Computed values

r²SCAN+rVV10 run on α-cristobalite SiO2(101) surface with 4.9 single silanol groups/nm², reaction O-AlH2(NMe3)* + H2O → O-AlH(OH)(NMe3)* + H2 (co-reactant's ligand exchange; following O-H* + AlH3(NMe3) → O-AlH2(NMe3)* + H2; the grafted Al is bonded to one O of the surface), A_cell = 1.63 nm² finished: d_Al–O (newly formed bond, final state) = 1.73 Å, d_H–O (newly formed bond, final state) = 0.99 Å